tetragonal ZrO2(101)/hexagonal BN(0001) by r²SCAN+rVV10 → work of separation 0.427 J/m², smallest cross-interface atomic separation 1.53 Å, interface dipole potential -0.323 eV
orthorhombic Mg2SiO4(100)/monoclinic Ga2O3(100) by r²SCAN+rVV10 → work of separation 1.19 J/m², smallest cross-interface atomic separation 1.95 Å, interface dipole potential -1.62 eV
hexagonal NbN(10-11)/orthorhombic MoP2(111) by r²SCAN+rVV10 → work of separation 3.69 J/m², smallest cross-interface atomic separation 2.32 Å, contact potential difference Φ(film) − Φ(substrate) -1.27 eV
film of bcc Na(110) on hexagonal MgTe(10-10) by r²SCAN+rVV10 with HSE06 band edges (remark: this method failed a lab check: a barrier's change between two metals on one substrate) → Schottky barrier to the conduction band 0.934 eV, Schottky barrier to the valence band 2.18 eV
trigonal MgBr2(0001)/trigonal Tm2O2S(0001), lattice match 2 by r²SCAN+rVV10 → work of separation 0.250 J/m², smallest cross-interface atomic separation 3.30 Å, interface dipole potential -0.142 eV
Pm-3m KMgF3(100) on I4/mmm BaO2(001), fit 2 by r²SCAN+rVV10 → work of separation 0.458 J/m², smallest cross-interface atomic separation 2.47 Å, interface dipole potential 0.430 eV
PbHf2O6 (P42/mnm) by r²SCAN → mean atomic volume 13 Å^3/atom
C2DyOs2Ru2ScSi2 (No. 38) by r²SCAN → mean atomic volume 15 Å^3/atom
Ru(0001) on GeO2(110) (rutile structure) by r²SCAN+rVV10 (remark: this method failed a lab check: a work of adhesion's change between two substrates) → work of separation 1.69 J/m², work of adhesion (lesser of the work of separation and twice the metal surface energy) 1.69 J/m², Young–Dupré contact angle 119 degrees
cubic RbI(110)/rhombohedral GeTe(11-20) by r²SCAN+rVV10 → work of separation 0.257 J/m², smallest cross-interface atomic separation 3.30 Å, interface dipole potential -0.822 eV
Pmmn Cu3Al(021) on P-3m1 MgI2(0001) by r²SCAN+rVV10 → smallest cross-interface atomic separation 3.11 Å, interface dipole potential 0.701 eV
cubic RbF(100)/orthorhombic SrBi2Ta2O9(100) heterojunction by r²SCAN+rVV10 with HSE06 band edges → hole barrier from the film into the substrate -1.56 eV, electron barrier from the substrate into the film 2.44 eV
Pnma Sr2Si(010) on R-3c Al2O3(0001), fit 2 by r²SCAN+rVV10 → work of separation 2.18 J/m², smallest cross-interface atomic separation 2.34 Å, interface dipole potential 1.53 eV
B18Os2Re4Sc2Ti13 (No. 65) by GGA-PBEsol → modulus of rigidity 189 GPa, Young's modulus 455 GPa
KTaO3–KNbxSb1−xO3 (x = 0.75) heterointerface, coherently strained to (001)-oriented Ba0.5Ca0.5Hf0.5Sn0.5O3 by a dielectric-dependent hybrid + spin-orbit coupling → hole barrier from the first layer into the second layer -0.0234 eV, theoretical energy gap of the first layer 3.62 eV, theoretical energy gap of the second layer 3.03 eV
L21 Co2FeAl(100)/perovskite CaSnO3(010), lattice match 2 by r²SCAN+rVV10 (remark: this method failed a lab check: work of separation) → work of separation 2.56 J/m²